First-principles data

We ran HSE06 on Mo8V3 (C2/m) (remark: doubtful: it includes the strain energy of another functional's geometry) and found that its formation energy is -0.12 eV/atom.